According to PBEsol, YNbN₂ in No. 194 (+1.5% biaxial strain parallel to (0001)) (remark: without LO-TO splitting) has a highest zone-center phonon frequency of 656 cm⁻¹.
According to HSE06, ordered Rb₀.₅Cs₀.₅ISe₃ in No. 6 has a calculated band gap of 0.83 eV.
According to PBEsol, ordered Na₀.₅Li₀.₅BeSb in No. 164 has a volume of 19.4 Å³ per atom.
At the PBEsol level, LaAg₂Al₂ in No. 139 (pressurized to 6 GPa) shows a density of states within about 0.2 eV of the Fermi level of 0.634 states/eV per atom.
According to PBEsol, CuAl₄GaO₈ in No. 160 has a lowest optical phonon at the zone centre (negative if imaginary) of 119.1 cm⁻¹.
At the HSE06 level, La2In2TeSe3 in Pm shows a volume of 27.5 Å³ per atom.
At the MACE-MPA-0 (machine-learned potential) level, Zr₄C₅ in No. 87 shows an elastic constant C44 of 94.18 GPa, a Poisson's ratio (Hill average) of 0.270, a longitudinal speed of sound in a polycrystal of 7.479 km/s, a transverse speed of sound in a polycrystal of 4.197 km/s and an elastic Debye temperature of 566.3 K.
According to HSE03, YZnNiGe₂ in No. 22 has a calculated band gap of 0.00 eV.
According to PBEsol, Fr2Mn2Br5Cl in Amm2 (remark: not the ground state) has a net magnetic moment of 1.00 μB per atom.
According to HSEsol, KInCl₃ in No. 146 has a calculated band gap of 2.95 eV.
According to PBEsol, ordered Hg₀.₂Cd₀.₈S₀.₄Se₀.₆ in No. 160 has a shear modulus (Hill average) of 15.93 GPa, a Young's modulus (Hill average) of 43.57 GPa, an elastic constant C11 of 81.70 GPa, an elastic constant C12 of 44.05 GPa and an elastic constant C13 of 39.17 GPa.
According to PBEsol, Pb₃Sn₂Se₄Te in No. 160 has a formation energy of -0.46 eV per atom.
According to SevenNet-0 (machine-learned potential), TaTiNb₄Si₄ in No. 83 (-0.5% biaxial strain parallel to (001)) has a lowest optical phonon at the zone centre (negative if imaginary) of 68.20 cm⁻¹.
According to BEEF-vdW, Nb₃Pd in No. 65 (remark: doubtful) has a density of states within about 0.2 eV of the Fermi level of 0.896 states/eV per atom.
At the optB88-vdW level, ZnWSe₄ in No. 15 (pressurized to 1.5 GPa) shows a calculated band gap of 0.00 eV.
At the r²SCAN level, Li2CdTi6C3 in Cm shows a net magnetic moment of 0.12 μB per atom.
According to HSE06, NaGeP in No. 156 has a calculated smallest direct gap of 2.179 eV.
According to HSE06, RaCd₂P₂ in No. 164 has a calculated band gap of 1.20 eV.
At the HSE06 level, CdAlAsS in R3m (on the lattice of CdGaAsS) shows a calculated smallest direct gap of 2.082 eV.
At the PET-MAD-S 1.6 (machine-learned potential) level, Sc2SbSe in P-6m2 (remark: without LO-TO splitting) shows a highest zone-center phonon frequency of 271 cm⁻¹.
According to HSE12, Ba₂Ir in No. 186 has a volume of 45.0 Å³ per atom.
At the PBEsol level, CaNi₂AgZn₂ in No. 164 shows a volume of 16.2 Å³ per atom.
According to PBEsol, SrSb₂SnO₆ in No. 146 (+1.5% uniaxial strain parallel to [0001]) has a lowest optical phonon at the zone centre (negative if imaginary) of 60.63 cm⁻¹, a mean electronic relative permittivity of 4.227, a long-wavelength refractive index (mean over directions) of 2.056 and a birefringence (extraordinary less ordinary index) of -0.064.
At the PET-MAD-S 1.6 (machine-learned potential) level, Zr₃InC in No. 221 shows a volume of 19.2 Å³ per atom.